First-principles data

Q: What does r2SCAN meta-GGA give for trigonal Ga2Sc3 in P-3m1?
A: The formation energy per atom is -0.42 eV/atom.

Q: What does r2SCAN+rVV10 give for monoclinic AgSiTe2 in P2_1/c?
A: The formation energy per atom is -0.09 eV/atom.

Q: What does r2SCAN+rVV10 give for La2PNSe4 in P21?
A: The formation energy per atom is -1.52 eV/atom.

Task: estimate the DFT (PBEsol) result for rhombohedral C5HfMo4 in R-3m.
Answer: formation energy per atom -0.34 eV/atom

Task: estimate the r2SCAN+U result for NaCuO2 in Cmcm.
Answer: formation energy per atom -1.13 eV/atom

Q: What does r2SCAN meta-GGA give for hexagonal AgCrIr2 in P6_3/mmc?
A: The formation energy per atom is -0.02 eV/atom.

Task: estimate the r2SCAN+rVV10 result for LaBiZnO4 in P212121.
Answer: formation energy per atom -2.26 eV/atom

Q: What does r2SCAN meta-GGA give for orthorhombic AlBiO3 in Pcca?
A: The formation energy per atom is -2.28 eV/atom.

Task: estimate the r2SCAN+rVV10 result for orthorhombic SbSe4Y in Pnma.
Answer: formation energy per atom -1.03 eV/atom

Q: What does r2SCAN meta-GGA give for rhombohedral ordered Cs0.6Rb0.4Au in R-3m?
A: The formation energy per atom is -0.29 eV/atom.

Q: What does r2SCAN meta-GGA give for monoclinic Au3C3La in C2/m?
A: The formation energy per atom is -0.38 eV/atom.

Task: estimate the r2SCAN meta-GGA result for monoclinic AlO6SrTiY in P2_1.
Answer: formation energy per atom -3.52 eV/atom